At the r2SCAN+U+rVV10 shifted to the HSE06 gap level, tetragonal molybdenum tetrafluoride (P4<sub>2</sub>/mnm) shows a theoretical E<sub>onset</sub> − E<sub>g</sub> of 1.85 eV, an E<sub>onset</sub> (direct absorption, α = 10/μm) of 4.58 eV, a linear absorption coefficient (direct transitions, 589 nm) of 0.00 per μm and a maximum theoretical PV efficiency for a 0.5-micrometer-thick absorber (direct absorption only) of 0.5 %. At the r2SCAN+rVV10 shifted to the HSE06 gap level, monoclinic C<sub>7</sub>H<sub>7</sub>ClCuNO (P2<sub>1</sub>/c) shows a theoretical E<sub>onset</sub> − E<sub>g</sub> of 0.15 eV, an E<sub>onset</sub> (direct absorption, α = 10/μm) of 3.63 eV, a linear absorption coefficient (direct transitions, 589 nm) of 0.00 per μm and a maximum theoretical PV efficiency for a 0.5-micrometer-thick absorber (direct absorption only) of 9.8 %. At the r2SCAN shifted to the HSE06 gap level, tetragonal ZnSrPF (P4/nmm) shows a theoretical E<sub>onset</sub> − E<sub>g</sub> of 1.55 eV, an E<sub>onset</sub> (direct absorption, α = 10/μm) of 3.56 eV, a linear absorption coefficient (direct transitions, 589 nm) of 0.017 per μm and a maximum theoretical PV efficiency for a 0.5-micrometer-thick absorber (direct absorption only) of 2.5 %. According to r2SCAN+rVV10 shifted to the HSE06 gap, Cs2NaScP2 (Ibam) has a theoretical E<sub>onset</sub> − E<sub>g</sub> of 0.42 eV, an E<sub>onset</sub> (direct absorption, α = 10/μm) of 2.62 eV, a linear absorption coefficient (direct transitions, 589 nm) of 0.00 per μm and a maximum theoretical PV efficiency for a 0.5-micrometer-thick absorber (direct absorption only) of 12.4 %. According to r2SCAN+rVV10 shifted to the HSE06 gap, monoclinic AlCeKS<sub>4</sub> (P2<sub>1</sub>/m) has a theoretical E<sub>onset</sub> − E<sub>g</sub> of 0.01 eV, an E<sub>onset</sub> (direct absorption, α = 10/μm) of 1.99 eV, a linear absorption coefficient (direct transitions, 589 nm) of 19 per μm and a maximum theoretical PV efficiency for a 0.5-micrometer-thick absorber (direct absorption only) of 33.1 %. At the r2SCAN+rVV10 shifted to the HSE06 gap level, TaHSe2 (R3m) shows a theoretical E<sub>onset</sub> − E<sub>g</sub> of 0.41 eV, an E<sub>onset</sub> (direct absorption, α = 10/μm) of 3.09 eV, a linear absorption coefficient (direct transitions, 589 nm) of 0.00 per μm and a maximum theoretical PV efficiency for a 0.5-micrometer-thick absorber (direct absorption only) of 7.1 %. At the r2SCAN+rVV10 shifted to the HSE06 gap level, C16H18ClNO3 (P-1) shows a theoretical E<sub>onset</sub> − E<sub>g</sub> of 0.30 eV, an E<sub>onset</sub> (direct absorption, α = 10/μm) of 2.21 eV, a linear absorption coefficient (direct transitions, 589 nm) of 0.00 per μm and a maximum theoretical PV efficiency for a 0.5-micrometer-thick absorber (direct absorption only) of 9.5 %. According to r2SCAN shifted to the HSE06 gap, tetragonal TaRuCuO<sub>6</sub> (P4<sub>2</sub>nm) has a theoretical E<sub>onset</sub> − E<sub>g</sub> of 0.23 eV, an E<sub>onset</sub> (direct absorption, α = 10/μm) of 1.63 eV, a linear absorption coefficient (direct transitions, 589 nm) of 41 per μm and a maximum theoretical PV efficiency for a 0.5-micrometer-thick absorber (direct absorption only) of 24.9 %. At the r2SCAN shifted to the HSE06 gap level, monoclinic SrRhP<sub>2</sub>O<sub>8</sub> (C2/m) shows a theoretical E<sub>onset</sub> − E<sub>g</sub> of 0.00 eV, an E<sub>onset</sub> (direct absorption, α = 10/μm) of 2.19 eV, a linear absorption coefficient (direct transitions, 589 nm) of 4.8 per μm and a maximum theoretical PV efficiency for a 0.5-micrometer-thick absorber (direct absorption only) of 28.9 %. According to r2SCAN+rVV10 shifted to the HSE06 gap, monoclinic GeH<sub>3</sub>SBr<sub>3</sub> (Pc) has a theoretical E<sub>onset</sub> − E<sub>g</sub> of 0.09 eV, an E<sub>onset</sub> (direct absorption, α = 10/μm) of 2.78 eV, a linear absorption coefficient (direct transitions, 589 nm) of 2.0 per μm and a maximum theoretical PV efficiency for a 0.5-micrometer-thick absorber (direct absorption only) of 22.0 %. According to r2SCAN+rVV10 shifted to the HSE06 gap, tetragonal BaSe<sub>2</sub>S (P-42<sub>1</sub>m) has a theoretical E<sub>onset</sub> − E<sub>g</sub> of 0.29 eV, an E<sub>onset</sub> (direct absorption, α = 10/μm) of 3.11 eV, a linear absorption coefficient (direct transitions, 589 nm) of 0.27 per μm and a maximum theoretical PV efficiency for a 0.5-micrometer-thick absorber (direct absorption only) of 15.8 %. At the r2SCAN+rVV10 shifted to the HSE06 gap level, rhombohedral Np<sub>3</sub>ScRb<sub>4</sub>S<sub>8</sub> (R-3m) shows a theoretical E<sub>onset</sub> − E<sub>g</sub> of 0.08 eV, an E<sub>onset</sub> (direct absorption, α = 10/μm) of 1.94 eV, a linear absorption coefficient (direct transitions, 589 nm) of 17 per μm and a maximum theoretical PV efficiency for a 0.5-micrometer-thick absorber (direct absorption only) of 30.1 %. According to r2SCAN shifted to the HSE06 gap, orthorhombic ScBaLiS<sub>3</sub> (Cmcm) has a theoretical E<sub>onset</sub> − E<sub>g</sub> of 0.58 eV, an E<sub>onset</sub> (direct absorption, α = 10/μm) of 3.62 eV, a linear absorption coefficient (direct transitions, 589 nm) of 0.00 per μm and a maximum theoretical PV efficiency for a 0.5-micrometer-thick absorber (direct absorption only) of 4.4 %. According to r2SCAN+U shifted to the HSE06 gap, triclinic TiCr<sub>2</sub>Li<sub>3</sub>O<sub>6</sub> (P-1) has a theoretical E<sub>onset</sub> − E<sub>g</sub> of 0.23 eV, an E<sub>onset</sub> (direct absorption, α = 10/μm) of 3.20 eV, a linear absorption coefficient (direct transitions, 589 nm) of 0.00 per μm and a maximum theoretical PV efficiency for a 0.5-micrometer-thick absorber (direct absorption only) of 12.0 %. According to r2SCAN shifted to the HSE06 gap + spin-orbit coupling, monoclinic Bi<sub>4</sub>CaS<sub>7</sub> (Cm) has a theoretical E<sub>onset</sub> − E<sub>g</sub> of 0.13 eV, an E<sub>onset</sub> (direct absorption, α = 10/μm) of 1.86 eV, a linear absorption coefficient (direct transitions, 589 nm) of 14 per μm and a maximum theoretical PV efficiency for a 0.5-micrometer-thick absorber (direct absorption only) of 27.3 %. At the r2SCAN+rVV10 shifted to the HSE06 gap level, monoclinic PdSb<sub>2</sub>S<sub>4</sub> (P2<sub>1</sub>/c) shows a theoretical E<sub>onset</sub> − E<sub>g</sub> of 0.29 eV, an E<sub>onset</sub> (direct absorption, α = 10/μm) of 2.22 eV, a linear absorption coefficient (direct transitions, 589 nm) of 4.5 per μm and a maximum theoretical PV efficiency for a 0.5-micrometer-thick absorber (direct absorption only) of 22.4 %. According to r2SCAN shifted to the HSE06 gap, tetragonal RuLiK<sub>2</sub>F<sub>6</sub> (I4/mmm) has a theoretical E<sub>onset</sub> − E<sub>g</sub> of 1.43 eV, an E<sub>onset</sub> (direct absorption, α = 10/μm) of 7.17 eV, a linear absorption coefficient (direct transitions, 589 nm) of 0.00 per μm and a maximum theoretical PV efficiency for a 0.5-micrometer-thick absorber (direct absorption only) of 0.5 %. At the r2SCAN+rVV10 shifted to the HSE06 gap level, trigonal SnCs<sub>2</sub>Sb<sub>2</sub>S<sub>6</sub> (P-3) shows a theoretical E<sub>onset</sub> − E<sub>g</sub> of 0.15 eV, an E<sub>onset</sub> (direct absorption, α = 10/μm) of 2.95 eV, a linear absorption coefficient (direct transitions, 589 nm) of 0.00 per μm and a maximum theoretical PV efficiency for a 0.5-micrometer-thick absorber (direct absorption only) of 17.2 %. At the r2SCAN+rVV10 shifted to the HSE06 gap level, orthorhombic TcFr<sub>3</sub>O<sub>4</sub> (Pmn2<sub>1</sub>) shows a theoretical E<sub>onset</sub> − E<sub>g</sub> of 0.37 eV, an E<sub>onset</sub> (direct absorption, α = 10/μm) of 3.20 eV, a linear absorption coefficient (direct transitions, 589 nm) of 1.6 per μm and a maximum theoretical PV efficiency for a 0.5-micrometer-thick absorber (direct absorption only) of 20.6 %. According to r2SCAN shifted to the HSE06 gap, hexagonal Ba<sub>3</sub>IrC<sub>3</sub>N<sub>3</sub> (P6<sub>3</sub>/m) has a theoretical E<sub>onset</sub> − E<sub>g</sub> of 1.00 eV, an E<sub>onset</sub> (direct absorption, α = 10/μm) of 2.42 eV, a linear absorption coefficient (direct transitions, 589 nm) of 0.80 per μm and a maximum theoretical PV efficiency for a 0.5-micrometer-thick absorber (direct absorption only) of 9.6 %. According to r2SCAN+rVV10 shifted to the HSE06 gap, orthorhombic La<sub>2</sub>SrTe<sub>4</sub> (Imma) has a theoretical E<sub>onset</sub> − E<sub>g</sub> of 0.71 eV, an E<sub>onset</sub> (direct absorption, α = 10/μm) of 2.46 eV, a linear absorption coefficient (direct transitions, 589 nm) of 0.44 per μm and a maximum theoretical PV efficiency for a 0.5-micrometer-thick absorber (direct absorption only) of 15.4 %. According to r2SCAN shifted to the HSE06 gap, Ag3AsSe3 (R3c) has a theoretical E<sub>onset</sub> − E<sub>g</sub> of 0.49 eV, an E<sub>onset</sub> (direct absorption, α = 10/μm) of 2.58 eV, a linear absorption coefficient (direct transitions, 589 nm) of 2.7 per μm and a maximum theoretical PV efficiency for a 0.5-micrometer-thick absorber (direct absorption only) of 16.2 %. According to r2SCAN+rVV10 shifted to the HSE06 gap, monoclinic Ce<sub>2</sub>Tl<sub>3</sub>RbS<sub>6</sub> (C2/m) has a theoretical E<sub>onset</sub> − E<sub>g</sub> of 0.25 eV, an E<sub>onset</sub> (direct absorption, α = 10/μm) of 2.03 eV, a linear absorption coefficient (direct transitions, 589 nm) of 18 per μm and a maximum theoretical PV efficiency for a 0.5-micrometer-thick absorber (direct absorption only) of 26.3 %. At the r2SCAN+rVV10 shifted to the HSE06 gap level, Tl2PmDyS4 (P2/m) (remark: 4f levels left out) shows a theoretical E<sub>onset</sub> − E<sub>g</sub> of 0.98 eV, an E<sub>onset</sub> (direct absorption, α = 10/μm) of 3.75 eV, a linear absorption coefficient (direct transitions, 589 nm) of 0.00 per μm and a maximum theoretical PV efficiency for a 0.5-micrometer-thick absorber (direct absorption only) of 3.0 %. At the r2SCAN+U+rVV10 shifted to the HSE06 gap level, Tl2InVBr6 (P-1) shows a theoretical E<sub>onset</sub> − E<sub>g</sub> of 0.03 eV, an E<sub>onset</sub> (direct absorption, α = 10/μm) of 1.75 eV, a linear absorption coefficient (direct transitions, 589 nm) of 0.63 per μm and a maximum theoretical PV efficiency for a 0.5-micrometer-thick absorber (direct absorption only) of 24.9 %. According to r2SCAN+rVV10 shifted to the HSE06 gap, orthorhombic Pd<sub>3</sub>Cs<sub>2</sub>Se<sub>4</sub> (Fmmm) has a theoretical E<sub>onset</sub> − E<sub>g</sub> of 0.27 eV, an E<sub>onset</sub> (direct absorption, α = 10/μm) of 2.40 eV, a linear absorption coefficient (direct transitions, 589 nm) of 3.5 per μm and a maximum theoretical PV efficiency for a 0.5-micrometer-thick absorber (direct absorption only) of 17.5 %. At the r2SCAN+rVV10 shifted to the HSE06 gap level, triclinic PaCsCl<sub>14</sub> (P1) shows a theoretical E<sub>onset</sub> − E<sub>g</sub> of 0.00 eV, an E<sub>onset</sub> (direct absorption, α = 10/μm) of 3.09 eV, a linear absorption coefficient (direct transitions, 589 nm) of 0.00 per μm and a maximum theoretical PV efficiency for a 0.5-micrometer-thick absorber (direct absorption only) of 9.7 %. According to r2SCAN+rVV10 shifted to the HSE06 gap, monoclinic UCe<sub>2</sub>Tl<sub>3</sub>Se<sub>6</sub> (C2/m) has a theoretical E<sub>onset</sub> − E<sub>g</sub> of 0.00 eV, an E<sub>onset</sub> (direct absorption, α = 10/μm) of 1.58 eV, a linear absorption coefficient (direct transitions, 589 nm) of 5.2 per μm and a maximum theoretical PV efficiency for a 0.5-micrometer-thick absorber (direct absorption only) of 31.4 %. At the r2SCAN+U shifted to the HSE06 gap level, MnIn2HfO6 (R3) shows a theoretical E<sub>onset</sub> − E<sub>g</sub> of 0.41 eV, an E<sub>onset</sub> (direct absorption, α = 10/μm) of 4.95 eV, a linear absorption coefficient (direct transitions, 589 nm) of 0.00 per μm and a maximum theoretical PV efficiency for a 0.5-micrometer-thick absorber (direct absorption only) of 5.4 %. At the r2SCAN+U shifted to the HSE06 gap level, monoclinic WScCa<sub>2</sub>O<sub>6</sub> (P2<sub>1</sub>/c) shows a theoretical E<sub>onset</sub> − E<sub>g</sub> of 0.64 eV, an E<sub>onset</sub> (direct absorption, α = 10/μm) of 1.80 eV, a linear absorption coefficient (direct transitions, 589 nm) of 1.8 per μm and a maximum theoretical PV efficiency for a 0.5-micrometer-thick absorber (direct absorption only) of 9.8 %. At the r2SCAN+rVV10 shifted to the HSE06 gap level, triclinic Bi<sub>7</sub>La<sub>2</sub>O<sub>14</sub> (P1) shows a theoretical E<sub>onset</sub> − E<sub>g</sub> of 0.16 eV, an E<sub>onset</sub> (direct absorption, α = 10/μm) of 1.34 eV, a linear absorption coefficient (direct transitions, 589 nm) of 5.6 per μm and a maximum theoretical PV efficiency for a 0.5-micrometer-thick absorber (direct absorption only) of 24.9 %. At the r2SCAN shifted to the HSE06 gap level, rhombohedral AuLiF<sub>2</sub> (R-3m) shows a theoretical E<sub>onset</sub> − E<sub>g</sub> of 1.37 eV, an E<sub>onset</sub> (direct absorption, α = 10/μm) of 3.55 eV, a linear absorption coefficient (direct transitions, 589 nm) of 0.00 per μm and a maximum theoretical PV efficiency for a 0.5-micrometer-thick absorber (direct absorption only) of 0.6 %.